{"formula": "CCHCHC adsorbed on Rh(111) with an N precoverage of 4.0 nm⁻²", "case": "1.01 nm² cell", "xc": "rev-vdW-DF2", "shortest bond from adsorbate C to surface Rh [Å]": 1.97, "longest C-C bond length within the adsorbate [Å]": 1.44, "C-H bond length within the adsorbate [Å]": 1.09}